Simulation summary

Q: What does r2SCAN+rVV10 give for Sr-doped monoclinic HfO2 (P21/c) with Sr on 3.12% of cation sites and charge-compensating vacancies on 1.56% of O sites (in-plane lattice fixed to the polar phase's (111) plane at +3% biaxial strain, most stable orientation of this phase, one Hf31SrO63 special quasirandom structure) (remark: not checked against measurements)?
A: The mean static permittivity (at fixed strain) is 18.5, the static permittivity normal to the film (at fixed strain, with its long axis at about 55° to the film's normal, its twofold axis at about 55° to the film's normal and the normal within its obtuse angle) is 19.1, the mean optical permittivity is 4.64, the lowest principal static permittivity (at fixed strain) is 15.3, the middle principal static permittivity (at fixed strain) is 19.4 and the highest principal static permittivity (at fixed strain) is 20.7.

Q: What does DFT-PBEsol give for Ga-doped rutile TiO2 with 2 Ga replacing Ti and 1 O vacancy per 12 formula units (lowest arrangement found, stress-free, space group Pmm2, the ideal rutile cell's axes a ≤ b, single domain at 0 K and fixed strain) (remark: the same calculation in r2SCAN+rVV10 missed its lab check; a very soft mode makes the permittivity uncertain along one axis; functionals disagree over twofold along one direction; the cell is polar, so this may be a frozen ferroelectric's response; its symmetry isn't settled; undoped rutile TiO2 comes out much too soft)?
A: The mean static permittivity is 2270, the static permittivity along a is 114, the static permittivity along b is 114 and the static permittivity along c is 6580.

Task: estimate the DFT (LDA) result for the tetragonal (P42/nmc) phase of Hf0.5Zr0.5O2 doped with Sr on 6.25% of cation sites, with 3.12% of the O sites vacant for charge compensation (in-plane lattice fixed to the polar phase's (111) plane at +2% biaxial strain, most stable orientation of this phase, one Hf15Zr15Sr2O62 special quasirandom structure) (remark: the same calculation in r2SCAN+rVV10 missed its lab check; the tetragonal cell is distorted, and is tetragonal only on average).
Answer: mean static permittivity (at fixed strain) 29.3, static permittivity normal to the film (at fixed strain, with its fourfold axis at about 55° to the film's normal) 24.0, lowest principal static permittivity (at fixed strain) 22.4, middle principal static permittivity (at fixed strain) 25.8 and highest principal static permittivity (at fixed strain) 39.7

Task: estimate the DFT (LDA) result for monoclinic (P21/c) Hf0.5Zr0.5O2 with Ge on 6.25% of the cation sites (clamped to the polar phase's (111) plane at 0% biaxial strain, in its own lowest orientation, one quasi-random Hf15Zr15Ge2O64 cell) (remark: not checked against measurements; the monoclinic phase is strongly distorted).
Answer: mean static permittivity (at fixed strain) 24.5, static permittivity normal to the film (at fixed strain, with its long axis at about 55° to the film's normal, its twofold axis at about 55° to the film's normal and the normal within its acute angle) 21.5, mean optical permittivity 5.11, lowest principal static permittivity (at fixed strain) 16.7, middle principal static permittivity (at fixed strain) 23.1 and highest principal static permittivity (at fixed strain) 33.8